First-principles data

| formula | space group | system | functional | result |
|---|---|---|---|---|
| NiPtHf2Si4 | Pm | - | SevenNet-l3i5 (machine-learned potential) | bulk modulus 101 GPa |
| CrNaK3Cl6 | R-3m | under an applied pressure of 2 GPa | r2SCAN | magnetic moment 0.36 μB per atom |